DFT results

## amorphous In-Ga-Zn-O (In:Ga:Zn = 1:3:2), Ga atom (bonded to 4 O; 3.58 Å from the defect) at an O vacancy holding two H (charge +2; as one H on metal and a hydroxyl; the missing O was bonded to 2 Ga and 1 Zn; nearest metals Ga at 1.7 Å, Zn at 1.9 Å, Ga at 2.5 Å, Ga at 3.1 Å and In at 3.5 Å)
HSE06 on r2SCAN geometries results
remark: such values missed their lab check; a learned potential made the glass
⁷¹Ga quadrupole coupling constant (C_Q): 17.9 MHz

## amorphous In-Ga-Zn-O (In:Ga:Zn = 1:4:1), Ga atom (bonded to 4 O; 3.35 Å from the defect) at interstitial H (charge +1; as a hydroxyl; nearest metals Ga at 2.5 Å, Zn at 2.5 Å, In at 3.0 Å, Ga at 3.4 Å and In at 3.4 Å)
r2SCAN meta-GGA results
remark: such values missed their lab check; a learned potential made the glass
⁷¹Ga quadrupole coupling constant (C_Q): 19.7 MHz
EFG asymmetry parameter η: 0.09

## InGaZnO4 (amorphous), Ga atom (bonded to 4 O; 2.74 Å from the defect) at interstitial H (charge +1; as a hydroxyl; nearest metals Ga at 2.5 Å, Zn at 2.5 Å, Zn at 2.7 Å, Ga at 2.7 Å and Ga at 2.8 Å)
LAK on r2SCAN geometries results
remark: such values missed their lab check; a learned potential made the glass; includes a lasting rearrangement of the glass
⁷¹Ga quadrupole coupling constant (C_Q): -16.4 MHz

## amorphous In-Ga-Zn-O (In:Ga:Zn = 1:3:6), Ga atom (bonded to 4 O; 3.05 Å from the defect) at an O vacancy (charge 0; the missing O was bonded to 1 Ga and 3 Zn; nearest metals Zn at 2.1 Å, Zn at 2.1 Å, Zn at 2.5 Å, Ga at 2.6 Å and Ga at 3.1 Å)
LAK on r2SCAN geometries results
remark: such values missed their lab check; a learned potential made the glass
⁷¹Ga quadrupole coupling constant (C_Q): 23.8 MHz